Computed values

Within r2SCAN+rVV10, Sn2Ge2Se3Te (No. 6) is found to have an energy of formation of -0.26 eV per atom.
Within PBEsol+SOC, MgWRu2 (No. 123) (remark: doubtful: it includes the strain energy of another functional's geometry) is found to have an energy of formation of -0.07 eV per atom.
Within GGA-PBEsol, Cu6S2Se (I4/mmm) is found to have an energy of formation of -0.05 eV per atom.
ordered Hf2Se0.5S0.5 (No. 187) was studied in PET-MAD-S 1.6 (machine-learned potential), where its energy of formation equals -1.05 eV per atom.